Calculated properties

With EAM (force field), we obtain for ZrCuAl4 (Cmme) (remark: doubtful: it relaxed to a cell whose proportions differ from the given one's by over 8%) a volume of 18.6 Å³/atom. Calculations on Ni3PdGeSi3 (Pm) (P = 16 GPa) with PET-OMat-S (machine-learned potential) yield a volume of 12.1 Å³/atom.